First-principles data

| compound | space group | theory | remark | energy of formation [eV/atom] |
|---|---|---|---|---|
| Nb3Ge | Pm-3m | DFT-HSE06 | doubtful: it includes the strain energy of another functional's geometry | -0.3 |